[BLYP] C1b MnPtSb, (110) slab, 4.4 Å film: magnetization M = 1.36 Bohr magnetons per atom
[hybrid DFT (HSE06)] SrNiO2 in Cmcm: magnetization M = 0.00 Bohr magnetons per atom
[DFT (PBE)] FeCo2Pd in P4mm, (110) slab, 7.5 Å film: magnetization M = 1.68 Bohr magnetons per atom
[DFT (PBE)] NbCr3C4 in C2/m, (100) slab, 9.6 Å film: magnetization M = 0.49 Bohr magnetons per atom
[revPBE] MnB2 in P6/mmm (remark: not the ground state): magnetization M = 0.65 Bohr magnetons per atom; vs experiment: saturation moment per atom 0.19 μB (per Mn atom, corrected for Mn3B4 impurity)
[DFT (PBEsol)] PdNi4 in R-3m, (10-11) surface, 6.6 Å film: magnetization M = 0.62 Bohr magnetons per atom
[r2SCAN+rVV10] MnBi2Se2Te2 in R3m: magnetization M = 0.71 Bohr magnetons per atom
[DFT (r2SCAN)] MnFe2Ni in P4mm: magnetization M = 2.47 Bohr magnetons per atom